1. tetragonal intermetallic Zr2Pd3Cu in No. 99: r²SCAN mean Bader charge (Zr) 1.70 e, mean Bader charge (Pd) -0.98 e, mean Bader charge (Cu) -0.47 e
2. cubic C3 Ca1 K4 N6 in No. 229: r²SCAN mean Bader charge (K) 0.81 e, mean Bader charge (Ca) 1.63 e, mean Bader charge (C) 1.64 e, mean Bader charge (N) -1.63 e
3. tetragonal Ag2 P1 Rb1 S4 in No. 121: r2SCAN+rVV10 mean Bader charge (Rb) 0.81 e, mean Bader charge (Ag) 0.44 e, mean Bader charge (P) 1.55 e, mean Bader charge (S) -0.81 e
4. rhombohedral Ga2O3 (gallium sesquioxide) in No. 160: r²SCAN mean Bader charge (Ga) 1.98 e, mean Bader charge (O) -1.32 e
5. tetragonal intermetallic ScNiRh2 in No. 123: r²SCAN mean Bader charge (Sc) 1.58 e, mean Bader charge (Ni) -0.17 e, mean Bader charge (Rh) -0.70 e
6. hexagonal rubidium chromium selenide RbCr3Se3 in No. 176: r²SCAN mean Bader charge (Rb) 0.83 e, mean Bader charge (Cr) 0.82 e, mean Bader charge (Se) -1.09 e
7. triclinic Au1 O3 Se1 in No. 2: r2SCAN+rVV10 mean Bader charge (Au) 0.89 e, mean Bader charge (Se) 2.09 e, mean Bader charge (O) -0.99 e
8. Au2SbS2 in C2/m: r2SCAN+rVV10 mean Bader charge (Au) 0.10 e, mean Bader charge (Sb) 0.81 e, mean Bader charge (S) -0.50 e
9. cubic francium thallium lutetium fluoride Fr2TlLuF6 in No. 225: r²SCAN mean Bader charge (Fr) 0.93 e, mean Bader charge (Tl) 0.87 e, mean Bader charge (Lu) 2.32 e, mean Bader charge (F) -0.84 e
10. monoclinic intermetallic Pt2GaSn in No. 11: r²SCAN mean Bader charge (Pt) -0.87 e, mean Bader charge (Ga) 0.78 e, mean Bader charge (Sn) 0.95 e
11. rhombohedral intermetallic Sc4AuZnGa2 in No. 166: r²SCAN mean Bader charge (Sc) 1.49 e, mean Bader charge (Au) -1.94 e, mean Bader charge (Zn) -1.13 e, mean Bader charge (Ga) -1.44 e
12. ScNi15Ge4 in P4/mmm: r²SCAN mean Bader charge (Sc) 1.49 e, mean Bader charge (Ni) -0.16 e, mean Bader charge (Ge) 0.22 e
13. Mo2Ga in I4/mmm: r²SCAN mean Bader charge (Mo) 0.08 e, mean Bader charge (Ga) -0.17 e
14. La2B3C2 in Cmmm: r²SCAN mean Bader charge (La) 1.54 e, mean Bader charge (B) 0.70 e, mean Bader charge (C) -2.59 e
15. Ac2CdMnO6 in C2/m: r2SCAN+U mean Bader charge (Cd) 1.30 e, mean Bader charge (Mn) 1.99 e, mean Bader charge (Ac) 2.28 e, mean Bader charge (O) -1.31 e
16. Sr2Mn2O4Se in Pnma: r²SCAN mean Bader charge (Sr) 1.60 e, mean Bader charge (Mn) 1.63 e, mean Bader charge (O) -1.28 e, mean Bader charge (Se) -1.34 e